Computed values

Al2O3/In0.5Ga0.5As(110) interface, O atom (bonded to 3 Al at 1.71 to 1.85 Å; 5.3 Å into the amorphous Al2O3 from the interface) in a stack; r2SCAN ΔSCF on HSE06 geometries (remark: atoms' shifts narrowly missed their lab check; one small model of the interface; the alloy is an ordered stand-in); core-level O 1s binding-energy shift (relative to the mean line inside the amorphous Al2O3): -0.06 eV
amorphous multicomponent oxide with In, Ga and Zn cations in a mole ratio of 2:3:1, O atom (neighbours In at 2.10 Å (which has 5 O), In at 2.13 Å (5 O), In at 2.22 Å (6 O), In at 2.31 Å (6 O)), defect-free, quenched sample 2; r2SCAN ΔSCF (remark: not checked against measurements; a learned potential made the glass); core-level O 1s binding-energy shift (relative to its element's mean in the defect-free film): -0.12 eV